Within DFT-HSE06, the (1 0 0) facet of Pb7 Se6 Te1 (C2/m) (film thickness 13.6 Å) is found to have a surface energy of 0.24 J/m².
Within SG4, a neutral Zr-on-Hf antisite in Al4Hf2ZrC6 (R-3m) (52-atom cell) (remark: doubtful) is found to have a density of states within about 0.4 eV of the Fermi level of 0.138 states/eV per atom.
Al2 As1 In2 N3 (Pm) was studied in DFT-r2SCAN, where its density of states within about 0.4 eV of the Fermi level equals 0.094 states/eV per atom.
Neutral interstitial ruthenium (Ru$_{i}$) in Co1 Ru1 Si2 Ta2 (R-3m) (24-atom supercell) was studied in DFT-HSE06, where its density of states within about 0.4 eV of the Fermi level equals 0.261 states/eV per atom.
Within DFT-r2SCAN, the (1 1 0) facet of In1 Pt2 Sc1 (Fm-3m) (film thickness 11.5 Å) is found to have a work function of 4.16 eV.
Cl4 Cs2 Yb1 (I4/mmm) was studied in DFT-PBEsol, where its volume equals 34.4 Å³ per atom.
Co4 Mg3 Ti1 (P4/mmm) was studied in optB88-vdW, where its density of states within about 0.4 eV of the Fermi level equals 1.135 states/eV per atom.
Within r2SCAN+SOC, substitutional tantalum on the scandium site (Ta$_{Sc}$) in Hf1 Ir2 Sc1 (P4/mmm) (site fraction 1/8) is found to have a substitution energy of 1.70 eV.